First-principles data

Ga8Se5S3, sheet by HSE06@PBE -> calculated VBM–CBM gap 3.1 eV